First-principles data

Q: What does LDA give for a perovskite cell of 8 CaTiO3 units with 6 of its calcium atoms replaced by lead (Pmm2 (No. 25), one unstressed SQS cell, pseudocubic setting with a ≤ b ≤ c) (remark: the same calculation in PBEsol on the r2SCAN+rVV10 structure missed its lab check; functionals give different forms of the perovskite cell; one mode may be slightly unstable)?
A: The electronic dielectric constant along a is 7.05, the high-frequency relative permittivity ε∞ in the b direction is 7.11 and the ε^∞_cc is 6.50.

Q: What does r²SCAN ΔSCF on r²SCAN+rVV10 geometries give for an S atom (bonded to 2 O, and to Ti of the surface) of intact adsorbed SO2 on TiN(100) (clean surface) (at a coverage of 0.86/nm²) (remark: not checked against measurements)?
A: The XPS chemical shift of S 2p3/2 vs. S bonded to 2 O in SO2(g) (adsorbate-free surface work function added) is -7.44 eV, the sulfur 2p3/2 chemical shift (initial-state part, relative to sulfur bonded to 2 O in SO2 vapour, after adding the work function of the surface without adsorbates) is -3.48 eV and the final-state (FS) term of the S 2p3/2 CLS (ref. S bound to 2 O in SO2 gas, adsorbate-free surface WF added) is -3.96 eV.

Q: What does ωB97X-D3(BJ) give for the reactant complex of the gas-phase ligand exchange Cu(P(CH3)3)(acac) + SiH2Cl2 → Cu(P(CH3)3)Cl + SiH2ClOC(CH3)(CHC(CH3)(O)) (singlet; acac: acetylacetonate)?
A: The r(Cu–O) of the scissile bond is 1.99 angstrom, the Mayer bond order for the copper–oxygen bond that undergoes cleavage in the reaction is 0.63, the r(Si–Cl) of the scissile bond is 2.09 angstrom, the Mayer bond order for the silicon–chlorine bond that undergoes cleavage in the reaction is 1.03, the Cu–Cl separation for the bond created by the reaction is 3.35 angstrom and the Mayer bond order of the Cu–Cl bond formed in the reaction is 0.00.

Q: What does HSE06 ΔSCF on r²SCAN+rVV10 geometries give for a C atom (in a molecule with no bond to the surface; bonded to O and 2 C; one of 2 alike) of intact adsorbed acetylacetone (enol) on hydroxylated α-Al2O3(0001) termination with 15.3 μ-OH/nm² (at a coverage of 0.73/nm²) (remark: not checked against measurements; less sure, as electrons probably drifted into a level that the hole pulls down)?
A: The C 1s CLS relative to the C bonded to O and 2 C in gas-phase acetylacetone (Hacac), with C–O bond 1.25 Å and C–C bonds 1.43 to 1.50 Å is -0.83 eV.

Task: estimate the HSE06 on r²SCAN geometries result for an H atom (neighbours Zn at 1.68 Å (which has 3 O), Zn at 1.82 Å (3 O), In at 2.25 Å (5 O); nearest O at 2.55 and 2.75 Å) at an O vacancy holding one H (charge +1; as H on metal; the missing O was bonded to 2 In and 2 Zn; nearest metals Zn at 1.9 Å, Zn at 1.9 Å, In at 2.1 Å, In at 2.5 Å and Zn at 3.7 Å) in a-InGaZnO (In:Ga:Zn = 3:1:1) (remark: such values missed their lab check, which had only other elements; a learned potential made the glass).
Answer: ²H C_Q 0.051 MHz and EFG asymmetry parameter η 0.70

Q: What does CCSD(T) with measured sublimation enthalpies and rev-vdW-DF2's formation energy of the solid give for the reaction 5 Ti(CH3)Cl3(g) + 3 SiCl4(g) + 16 H2(g) → Ti5Si3(s) + 5 CH4(g) + 27 HCl(g)?
A: The ΔH(298 K) of reaction is 15.28 eV.

Task: estimate the r2SCAN result for a near-interface oxygen vacancy in the Al2O3/In-terminated InAs(001) stack (1.8 Å into the amorphous Al2O3 from interface 2, the lower cation-terminated (001) face of InAs against Al2O3, at a site bonded to 3 Al) (remark: one site in one model; shallow levels aren't counted; the defect moves or rebonds away from this site; a lower structure may be missing).
Answer: lowest-energy charge state over the entire InAs bandgap 2 e

Q: What does harmonic transition-state theory on r²SCAN+rVV10//rev-vdW-DF2 give for the reaction Cu(P(CH3)3)(Cp)* → Cu(cyclo[CCHCHCHCH])(P(CH3)3)* + H* on Al-terminated θ-CuAl2(001) precovered with 21.9 Cu per nm² (periodic surface cell of 1.83 square nanometres) (remark: the same calculation in rev-vdW-DF2 missed its lab check on clean surfaces' barriers; an adsorbate's ring lies on the surface, and has nearly left its metal; it may split as it lands; the layer has a lower arrangement that the search missed; the surface itself rearranges; the layer is metastable; may be too fast, as any rise to the separated fragments isn't counted)?
A: The log10 k_fwd (s⁻¹) at 200 °C is 1.3, the log10 k_fwd (s⁻¹) at 300 °C is 3.3 and the log10 k_fwd (s⁻¹) at 400 °C is 4.7.

Q: What does rev-vdW-DF2//r²SCAN+rVV10 give for SiH2Cl2 on C(111):H (diamond, one H per topmost C) (not dissociated, surface concentration 1.14E14 cm-2) (remark: not checked against measurements)?
A: The binding energy to the surface (negative if bound) is -0.26 eV.

Q: What does DD-RSH-CAM give for substitutional platinum on the zinc site in zinc-blende ZnS in F-43m (remark: a charge may not be stable)?
A: The no-phonon line energy for hole trapping by the defect in charge state -1 is 2.40 eV, the dFC (hole capture, initial charge state -1) is 0.73 eV, the mean energy of the phonons coupled to hole capture by a centre of charge -1 is 19 meV, the lower bound to the Huang-Rhys S factor for hole capture at a centre in charge state -1 is 37.3, the classical nonradiative hole-trapping barrier (defect charge -1 before capture) is 0.97 eV and the PL peak position for radiative hole capture by the -1 charge state is 1.67 eV.

Q: What does PBEsol on r²SCAN+rVV10 geometries give for Ca-site co-substituted CaTiO3 perovskite (1 Bi + 1 Li, 8-f.u. cell) (unstressed, most stable arrangement identified, Pm space group, pseudo-cubic notation with a ≤ b ≤ c) (remark: not checked against measurements)?
A: The average Born effective charge of Li along the a axis is 1.14 e, the average Z*bb(Li) is 1.31 e, the avg. Li Born effective charge (BEC, cc component) is 1.12 e, the average Born effective charge of Ti along the a axis is 6.74 e, the average Z*bb(Ti) is 6.64 e and the avg. Ti Born effective charge (BEC, cc component) is 6.24 e.

Task: estimate the r²SCAN+rVV10 with HSE06 band edges result for a phosphorus interstitial in alpha-Bi2Te3 (remark: a lower state may be missing; a further charge may be stable; this method missed its lab check).
Answer: most positive stable charge 3 e and minimum stable charge state -1 e